compound & space group & functional & result \\
\hline
tetragonal AgLa2LiO2Se2 & P-4m2 & DFT-r2SCAN & conduction-band effective mass 0.37 m₀ \\
Sc3Ir2Ga3 & P-62m & DFT-r2SCAN & 11 component of the elastic stiffness tensor in Voigt notation 157 GPa; 12 component of the elastic stiffness tensor in Voigt notation 95.8 GPa; 13 component of the elastic stiffness tensor in Voigt notation 100 GPa; 33 component of the elastic stiffness tensor in Voigt notation 99.7 GPa; 44 component of the elastic stiffness tensor in Voigt notation 72.8 GPa \\
Tb2Mn12P7 & P-6 & DFT-r2SCAN & electron occupation of the 5d subshell per terbium atom 2.5; band center ε_5d − E_F of occupied Tb states -3.33 eV; electron occupation of the 3d subshell per manganese atom 5.8; band center ε_3d − E_F of occupied Mn states -2.78 eV; electron occupation of the 3p subshell per phosphorus atom 4.0; band center ε_3p − E_F of occupied P states -4.77 eV \\
triclinic FeCdK2Cl6 & P-1 & r²SCAN+U+rVV10 & electron occupation of the 3p subshell per potassium atom 6.0; potassium 3p band centre (filled states only, valence band top at zero) -12.32 eV; electron occupation of the 4d subshell per cadmium atom 10; cadmium 4d band centre (filled states only, valence band top at zero) -7.62 eV; electron occupation of the 3d subshell per iron atom 6.2; iron 3d band centre (filled states only, valence band top at zero) -3.49 eV \\
orthorhombic Mo2VTaB4 & Amm2 & DFT-r2SCAN & average volume per atom 10.2 Å³ per atom \\
CuAgGa & C2/m & DFT-r2SCAN & average Bader charge of Cu -0.11 e; average Bader charge of Ag -0.12 e; average Bader charge of Ga 0.23 e \\
half-Heusler AuLiSb & - & DFT-r2SCAN & mean ε2 over 800–2500 nm (interband only, no Drude term) 9.9 \\
rhombohedral TaNb3P6O24 & R3 & DFT-r2SCAN & saturation magnetic polarisation J_s 0.048 T \\